First-principles data

Task: estimate the GGA-PBE result for Zr2YNaO6 (space group Fm-3m).
Answer: ρ_calc 4.643 g/cc, mean NN distance 2.229 Å, lattice constant a 8.235 Å and shortest interatomic distance involving Zr 2.059 Å

Q: What does HSE06@PBE give for YLuTa2O8 (space group C2) (-1.2% biaxial strain in the (001) plane)?
A: The theoretical bandgap energy is 5.96 eV.

Task: estimate the PET-OMat-S (machine-learned potential) result for HfTiCN (space group P4/mmm) (+2% equibiaxial strain in (001), other strain components zero).
Answer: E(ε) − E(0) 15.32 meV atom⁻¹ and average in-plane stress (tensile positive) 10.48 GPa

Q: What does HSE give for Ni3Mg2O8 (space group P63mc)?
A: The theoretical Eg^dir is 2.200 eV.